rVV10 predicts that a Sn-for-Sb substitution (Sn(Sb)) (site 2 of 2) in GeSbF5 (P1) (1-in-4 replacement) (remark: doubtful) has a maximum atom-resolved spin moment of 0.217 μ_B. GGA-PBEsol predicts that a (11-20)-oriented surface of YCuSe2 (P3m1) (4.0 Å thin film) has a surface formation energy of 0.55 J/m². MS0 predicts that a Ge-for-Al substitution (Ge(Al)) in BiRu2AlO6 (R3) (1-in-4 replacement) has an electronic density of states near the Fermi level (within about 0.4 eV) of 0.318 states/eV per atom, a spin polarisation near the Fermi level of -66.08 %, a net spin magnetization integrated over the cell of 7 μ_B and a maximum atom-resolved spin moment of 1.066 μ_B. HSE predicts that a neutral Al vacancy (site 1 of 3) in Ba2MgZn3Al4 (P-4m2) (30-atom cell, from the pure elements) (remark: doubtful: it includes the strain energy of another functional's geometry) has a defect formation energy of 1.18 eV. PET-MAD-S 1.6 (machine-learned potential) gives PtTe5 (Cmmm) a formation enthalpy of -0.16 eV/atom. HISS predicts that a sheet of YFeF6 (C2/m) (number of layers: 2) has a calculated E_gap of 6.29 eV. PET-MAD-S 1.6 (machine-learned potential) predicts that ordered Mg1.5Zn0.5AgF5 (Cm) has a volume of 12.4 Å3/atom. EV93 gives a neutral O vacancy defect (Vac(O)) in ZnMnAsO (P4mm) (32-atom supercell) (remark: doubtful) an electronic density of states near the Fermi level (within about 0.4 eV) of 0.327 states/eV per atom.